DFT results

| formula | case | theory | remark | result |
|---|---|---|---|---|
| acid hydrolysis of the Si–N bond in the silicon nitride cluster model Si(NH₂)₃-NH₂ by H₃O⁺ in aqueous solution | 1 M etchant, 4 more waters treated explicitly, associative channel | ωB97M-V/SMD//B3LYP-D4 | this method missed its lab check | electronic energy of the reactant complex relative to the separated reactants -92.7 kJ/mol; electronic energy of the first transition state relative to the separated reactants (Si-O forms) -79.6 kJ/mol; electronic energy of the second transition state relative to the separated reactants (H transfer) -93.4 kJ/mol; electronic energy of the second intermediate relative to the separated reactants (adduct) -93.5 kJ/mol; electronic energy of the third transition state relative to the separated reactants (2 H transfers) -87.4 kJ/mol; electronic energy of the third intermediate relative to the separated reactants (adduct) -172.3 kJ/mol |
| breaking of the Nb-O bond in a cluster model of Nb₂O₅, NbO(OH)₂-ONbO(OH)₂, by HF with H₃O⁺ participation in the aqueous phase | extra explicit H2O: 3, etchant: 1 mol/L, preassociated, pathway: metal binds incoming ligand first | ωB97M-V/SMD//B3LYP-D4 | this method missed its lab check; a structure keeps a stray imaginary mode; includes the metal's uptake of water; the metal may hold too few waters; forms with a further bridge, which can be much lower, were left out | electronic energy of the reactant complex relative to the separated reactants -140.1 kJ/mol |
| aqueous oxidation of the Si-Si bond of SiF3-SiH2BH3⁻ (a cluster model of boron-doped silicon) by peracetic acid | extra explicit H2O: 3, etchant: 1 mol/L, reaction type: multistep oxidation | ωB97M-V/SMD//B3LYP-D4 | this method missed its lab check | electronic energy of the reactant complex relative to the separated reactants -30.0 kJ/mol; electronic energy of the first transition state relative to the separated reactants (Si-O forms and H transfer) -3.3 kJ/mol; electronic energy of the intermediate relative to the separated reactants (adduct) -11.0 kJ/mol; electronic energy of the second transition state relative to the separated reactants (Si-O forms, Si-Si breaks, O-O breaks and H transfer) 11.7 kJ/mol; electronic energy of the product complex relative to the separated reactants -567.9 kJ/mol |
| OH⁻ attack on the Si-B bond of the SiF₃-BH₃⁻ cluster, a model of B-doped Si, in water | 1 M etchant, 3 more waters treated explicitly, associative channel | ωB97M-V/SMD//B3LYP-D4 | this method missed its lab check; continuum solvation is poor at so high a charge | electronic energy of the reactant complex relative to the separated reactants -19.2 kJ/mol; electronic energy of the first transition state relative to the separated reactants (Si-O forms) 3.5 kJ/mol; electronic energy of the first intermediate relative to the separated reactants (adduct) -52.9 kJ/mol; electronic energy of the second transition state relative to the separated reactants (H transfer) 44.1 kJ/mol; electronic energy of the second intermediate relative to the separated reactants (adduct) -55.7 kJ/mol; electronic energy of the third transition state relative to the separated reactants (H transfer) -47.3 kJ/mol |
| OH⁻/N(CH₃)₄⁺ attack on the Si–N bond of Si(OSiH₃)₂(NH₂)–NHSiH₃ (SiON cluster model) in water | 3 extra explicit H2O, [preassociated etchant] = 1 M, associative mechanism | ωB97M-V/SMD//B3LYP-D4 | this method missed its lab check | electronic energy of the reactant complex relative to the separated reactants -44.0 kJ/mol; electronic energy of the first transition state relative to the separated reactants (Si-O forms) -33.6 kJ/mol; electronic energy of the intermediate relative to the separated reactants (adduct) -90.8 kJ/mol; electronic energy of the second transition state relative to the separated reactants (Si-N breaks and 2 H transfers) -45.4 kJ/mol; electronic energy of the product complex relative to the separated reactants -113.1 kJ/mol |
| aqueous-phase H₂O₂/HF oxidation of the Si–Si bond in a SiH₂F-SiH₃ cluster representing silicon | one-step oxidation by 1 molar preassociated etchant with 3 added explicit waters | ωB97M-V/SMD//B3LYP-D4 | this method missed its lab check | electronic energy of the reactant complex relative to the separated reactants -24.9 kJ/mol; electronic energy of the transition state relative to the separated reactants (3 Si-O bonds form, Si-Si breaks, O-O breaks and 4 H transfers) 26.5 kJ/mol; electronic energy of the product complex relative to the separated reactants -589.1 kJ/mol |
| aqueous oxidation of the Si-Si bond of SiH(OSiH3)2-SiH3 (a cluster model of silicon's native oxide) by H2SO5 | one-step oxidation by 1 molar preassociated etchant with 3 added explicit waters | ωB97M-V/SMD//B3LYP-D4 | this method missed its lab check | electronic energy of the reactant complex relative to the separated reactants -31.2 kJ/mol; electronic energy of the transition state relative to the separated reactants (2 Si-O bonds form, Si-Si breaks, O-O breaks and 2 H transfers) 43.6 kJ/mol; electronic energy of the product complex relative to the separated reactants -597.4 kJ/mol |
| the aqueous cleavage of the Ge-Si bond of Ge(SiH3)3-SiH3 (a cluster model of SiGe) by HF2⁻ with NH4⁺ | 3 further explicit waters, etchant at 1 mol/L, its parts already together, direct path with no adduct | ωB97M-V/SMD//B3LYP-D4 | this method missed its lab check | electronic energy of the reactant complex relative to the separated reactants -24.9 kJ/mol; electronic energy of the transition state relative to the separated reactants (Ge-F forms, Si-F forms, Ge-Si breaks and H transfer) 134.1 kJ/mol; electronic energy of the product complex relative to the separated reactants -17.0 kJ/mol |
| the aqueous cleavage of the Sn-O bond of Sn(OH)3-OSn(OH)2CH3 (a cluster model of a tin-oxo resist) by F⁻ | 3 further explicit waters, etchant at 1 mol/L, a path on which the metal first binds the new group | ωB97M-V/SMD//B3LYP-D4 | this method missed its lab check; includes the metal's uptake of water; the metal may hold too few waters; forms with a further bridge, which can be much lower, were left out | electronic energy of the reactant complex relative to the separated reactants -133.7 kJ/mol |
| aqueous cleavage of the Si-O bond of Si(OH)3-OAs(OH)2 (a cluster model of arsenic-doped oxide) by HF2⁻ with NH4⁺ | 3 extra explicit H2O, [preassociated etchant] = 1 M, associative mechanism | ωB97M-V/SMD//B3LYP-D4 | this method missed its lab check | electronic energy of the reactant complex relative to the separated reactants -54.0 kJ/mol; electronic energy of the first transition state relative to the separated reactants (Si-F forms) -33.0 kJ/mol; electronic energy of the first intermediate relative to the separated reactants (adduct) -49.6 kJ/mol; electronic energy of the second transition state relative to the separated reactants (H transfer) -39.5 kJ/mol; electronic energy of the second intermediate relative to the separated reactants (adduct) -48.3 kJ/mol; electronic energy of the third transition state relative to the separated reactants (Si-O breaks) -50.2 kJ/mol |
| F⁻-induced scission of the Ti–O bond of Ti(OSiH₃)₂(OH)-OSiH₃ (a model cluster for Ti silicate) in water | pathway with the entering group first bound to the metal, at 1 M etchant with 3 more explicit waters | ωB97M-V/SMD//B3LYP-D4 | this method missed its lab check; includes the metal's uptake of water; the metal may hold too few waters; forms with a further bridge, which can be much lower, were left out | electronic energy of the reactant complex relative to the separated reactants -69.9 kJ/mol; electronic energy of the first transition state relative to the separated reactants (Ti-F forms) -43.7 kJ/mol; electronic energy of the first intermediate relative to the separated reactants (with the bond whole and a new group other than water on the metal) -102.7 kJ/mol; electronic energy of the second transition state relative to the separated reactants (H transfer) -61.7 kJ/mol; electronic energy of the second intermediate relative to the separated reactants (with the bond whole and a new group other than water on the metal) -81.5 kJ/mol; electronic energy of the product complex relative to the separated reactants -83.6 kJ/mol |